First-principles data

YNi6Pt6 (Immm) by r2SCAN -> Y 4d partial density of states at the Fermi level per eV per Y atom 0.24, Ni 3d partial density of states at the Fermi level per eV per Ni atom 0.95, Pt 5d partial density of states at the Fermi level per eV per Pt atom 0.43
Co5 Pt1 (Amm2) by r2SCAN -> Co 3d partial density of states at the Fermi level per eV per Co atom 0.77, Pt 5d partial density of states at the Fermi level per eV per Pt atom 0.31
Ba8 Pd1 Pt2 Rh1 (Cmmm) by r2SCAN -> Ba 5d partial density of states at the Fermi level per eV per Ba atom 0.40, Rh 4d partial density of states at the Fermi level per eV per Rh atom 0.083, Pd 4d partial density of states at the Fermi level per eV per Pd atom 0.023, Pt 5d partial density of states at the Fermi level per eV per Pt atom 0.036
Th2RhB10 (Pbam) by r2SCAN -> Th 6d partial density of states at the Fermi level per eV per Th atom 0.25, Th 5f partial density of states at the Fermi level per eV per Th atom 0.27, Rh 4d partial density of states at the Fermi level per eV per Rh atom 0.29, B 2p partial density of states at the Fermi level per eV per B atom 0.083